GeSe2O6 (Pa-3), Cl_O defect
functional: DFT-HSE06
(+1/0) defect level above the top of the valence band: 2.88 eV
(+1/0) defect level below the bottom of the conduction band: 2.21 eV
(0/-1) defect level above the top of the valence band: 4.09 eV
(0/-1) defect level below the bottom of the conduction band: 1.01 eV

Ca4Ti3O10 (Pbca), (100) surface, ending in 3 O over 2 O
functional: DFT-r2SCAN
out-of-plane displacement of outer oxygen atoms (positive away from the slab centre): -0.20 Å

Pd5B2(1 1 0) (C2/c), top layer a half-occupied layer of Pd, then PdB
functional: DFT-r2SCAN
mean tensile surface stress (τ11 + τ22)/2: 0.9 N/m

polar orthorhombic HfO2 (Pca21), H_i-Al_Hf complex
functional: DFT-HSE06
binding energy of the complex (Fermi level in the middle of the gap, positive means attraction): 0.83 eV
binding energy of the complex (Fermi level at the conduction band minimum, positive means attraction): -0.02 eV
binding energy of the complex (neutral pair from neutral constituents, positive means attraction): 5.30 eV

Mo2Se3S (P-6m2), neutral v_S defect, in the sulfur-rich limit
functional: r2SCAN+rVV10
defect formation energy: 3.46 eV

BaGeTeO6 (P312), interstitial O
functional: r2SCAN with HSE06 band edges
300 K emission peak width (FWHM) for capture of a CBM electron by the +1 charge state: 0.83 eV

orthorhombic PdGe(0 1 1), top layer Ge, then Pd
functional: DFT-r2SCAN
work function Φ: 4.66 eV

V0.5Sb1.5O5 (C2/c), randomly substituted solid solution
functional: DFT-r2SCAN
atomic volume: 11.2 Å³ per atom

TaFeSr2O6(0 1 0) (P21/c), top layer 2 O, then Sr2FeTaO2
functional: r2SCAN+U
offset of occupied surface levels above the VB edge: 0.63 eV
mean tensile surface stress (τ11 + τ22)/2: 1.0 N/m

Mn5Si3-type Y5Si3(0001), top layer Y3Si3, then 2 Y
functional: DFT-r2SCAN
work function Φ: 3.64 eV
observed: Y5Si3 (P63/mcm): work function 3.5 eV

AlN, H_i-Y_Al complex
functional: DFT-r2SCAN
(+1/-1) defect level above the top of the valence band: 2.79 eV

In2V0.75Ti0.25O5 (Pna21), randomly substituted solid solution
functional: r2SCAN+U
atomic volume: 11.8 Å³ per atom

PtPdBa4 (C2/m)
functional: r2SCAN+rVV10
N(EF) including spin-orbit coupling: 0.46 per eV per atom

SrSi2O5 (Cmce)
functional: DFT-r2SCAN
shortest Si–O distance: 1.60 Å
shortest Sr–O distance: 2.63 Å

YAuSi (P63/mmc), (10-10) surface, ending in half a plane of Y over AuSi
functional: DFT-r2SCAN
surface energy per unit area: 1.72 J m⁻²

monoclinic TaBiBa2O6(1 1 1), top layer O, then O and O, from the bulk band edges
functional: DFT-r2SCAN
EA: 2.04 eV